DFT results

| crystal | space group | system | theory | remark | top zone-centre optical mode [cm-1] |
|---|---|---|---|---|---|
| Ru2AgCu4 | #160 | - | SevenNet-0 (machine-learned potential) | without LO-TO splitting | 249 |
| Fe2Ni3Cu | P4/mmm | - | SevenNet-0 (machine-learned potential) | without LO-TO splitting | 274 |
| Ti3Fe2Ag | #123 | - | DFT (PBEsol) | without LO-TO splitting | 334 |
| Au2Mo2O7 | P-1 | - | SevenNet-0 (machine-learned potential) | without LO-TO splitting | 939 |
| InScPt2Ga2 | P-3m1 | - | PET-MAD-S 1.6 (machine-learned potential) | without LO-TO splitting | 235 |
| TaW4V4 | #139 | - | SevenNet-0 (machine-learned potential) | without LO-TO splitting | 207 |
| Ta5Au3 | #123 | - | EAM (force field) | doubtful: it relaxed to a cell whose proportions differ from the given one's by over 8%; without LO-TO splitting | 130 |
| CdSbP | R3m | - | vdW-DF-C09 | without LO-TO splitting | 242 |
| SnReS4 | #156 | - | rVV10 | without LO-TO splitting | 385 |
| TiSiSe | P4/nmm | on the lattice of ZrSiSe | r2SCAN meta-GGA | without LO-TO splitting | 344 |
| Sr2Au6Ge | #225 | - | PET-MAD-S 1.6 (machine-learned potential) | without LO-TO splitting | 182 |
| ordered SnCdSe0.5Te1.5 | #12 | - | PET-MAD-S 1.6 (machine-learned potential) | without LO-TO splitting | 126 |
| Fe2CoB2 | #127 | - | DFT (PBEsol) | without LO-TO splitting | 712 |
| LiTlO | #59 | - | MACE-MPA-0 (machine-learned potential) | doubtful: it relaxed to a cell whose proportions differ from the given one's by over 8%; without LO-TO splitting | 523 |
| NaBCl4 | #63 | - | PET-MAD-S 1.6 (machine-learned potential) | without LO-TO splitting | 683 |
| Sr2AuP | #160 | - | N12 | without LO-TO splitting | 219 |
| CsAgSe | Cmcm | - | PET-MAD-S 1.6+D3(BJ) (machine-learned potential) | without LO-TO splitting | 259 |
| ZrNiCuSi2 | #119 | - | HSE06 hybrid DFT | without LO-TO splitting | 507 |
| AgSbS | #62 | - | DFT (PBEsol) | without LO-TO splitting | 341 |
| MoAl8 | #139 | - | SevenNet-0 (machine-learned potential) | doubtful: it relaxed to a cell whose proportions differ from the given one's by over 8%; without LO-TO splitting | 271 |
| ordered InAu2Sb0.5P0.5 | #139 | - | PET-OMat-S (machine-learned potential) | without LO-TO splitting | 234 |
| K3BrI2 | Imm2 | - | PET-OMat-S (machine-learned potential) | without LO-TO splitting | 115 |
| AgCuSeO4 | #82 | - | MACE-MPA-0 (machine-learned potential) | doubtful: it relaxed to a cell whose proportions differ from the given one's by over 8%; without LO-TO splitting | 644 |
| C12H16Cl2AuN4O8 | #2 | - | r2SCAN+D3(BJ) | without LO-TO splitting | 3490 |
| HfZrTaO6 | I4mm | - | MACE-MPA-0 (machine-learned potential) | without LO-TO splitting | 617 |
| InHfZr2N4 | #10 | - | r2SCAN meta-GGA | without LO-TO splitting | 562 |
| Sr4CuO5 | #87 | - | MACE-MPA-0 (machine-learned potential) | without LO-TO splitting | 395 |
| γ-titanium aluminide | #123 | under uniaxial strain of +1.5% in the [110] direction | DFT-LDA | without LO-TO splitting | 319 |
| Ru3Mo3Ni2 | #99 | - | MACE-MPA-0 (machine-learned potential) | without LO-TO splitting | 219 |
| NaNdO2 | #166 | - | SevenNet-l3i5 (machine-learned potential) | without LO-TO splitting | 437 |
| Ti3Nb2V2 | #12 | - | MACE-MPA-0 (machine-learned potential) | without LO-TO splitting | 222 |
| HfNbSiGe | #11 | - | PET-OMat-S (machine-learned potential) | without LO-TO splitting | 432 |